La2TiRuO6 in P4/mmm was studied in r2SCAN+rVV10 (remark: doubtful: it includes the strain energy of another functional's geometry), where its E_f equals -3.0 eV atom⁻¹.

Within DFT (PBEsol), tetragonal MgZr2As3Cl in P4/mmm, #123 is found to have a near-Fermi-level density of states (DOS, window half-width ≈ 0.2 eV) of 0.322 states/eV per atom, a Hill shear modulus of 44.51 GPa, a modulus of elasticity (Hill average) of 113.9 GPa, an elastic stiffness constant C11 of 142.6 GPa, an elastic stiffness constant C12 of 90.99 GPa and an elastic stiffness constant C13 of 28.24 GPa.

trigonal In2Ga5AlP8 in P3m1, #156 (+2% axial strain in the [1-100] direction) was studied in DFT (PBEsol), where its ΔE vs. the undeformed cell equals 3.050 meV per atom and its σ_uniaxial (tensile > 0) equals 2.356 GPa.

Within PBE+SOC, orthorhombic NaCaAlAs2 in Pmmm, #47 (remark: doubtful: the k-mesh, or the interpolation on it, may be too coarse) is found to have a near-Fermi-level density of states (DOS, window half-width ≈ 0.2 eV) of 0.491 states/eV per atom.

monoclinic ordered SnS1.25Se0.75 in Cm, #8 (-1% (001) biaxial strain) was studied in DFT (PBEsol), where its average volume per atom equals 24 Å³ per atom.

A nanosheet of MoSTe was studied in DFT (PBEsol) (remark: doubtful), where its conduction band minimum below the vacuum level equals 3.4 eV.

Within DFT (PBEsol), MoCrB8 in C2/m (-1.6% uniaxial strain along [010]) is found to have a lattice parameter a of 7.444 angstrom, a b lattice parameter of 2.843 angstrom, a unit cell dimension c of 7.419 angstrom, a ρ of 5.011 g cm⁻³, an average nearest-neighbour interatomic distance of 1.824 angstrom and a minimum distance from B to its nearest neighbors of 1.736 angstrom.

Within DFT (PBEsol), a nanosheet of vanadium(IV) selenide (biaxial in-plane strain ε = +1.6%) (remark: not the ground state) is found to have a net spin moment of 0.1 μB per atom.

tetragonal TiVCd in I4mm, #107 was studied in DFT-LDA, where its near-Fermi-level density of states (DOS, window half-width ≈ 0.2 eV) equals 1.035 states/eV per atom and its Fermi velocity averaged over the Fermi surface equals 2.499 10⁵ m/s.

orthorhombic ordered Sc0.5Al0.5N in Pna21, #33 was studied in DFT (PBE), where its theoretical smallest valence-to-conduction band gap at the same k-point equals 3.064 eV.

Within DFT (PBE), orthorhombic Au2SiP2 in Cmcm, #63 is found to have an average volume per atom of 20 Å³ per atom.

Within DFT (PBEsol), tetragonal mercury(II) telluride in I-4m2, #119 is found to have a near-Fermi-level density of states (DOS, window half-width ≈ 0.2 eV) of 0.392 states/eV per atom and a Fermi velocity averaged over the Fermi surface of 11.15 10⁵ m/s.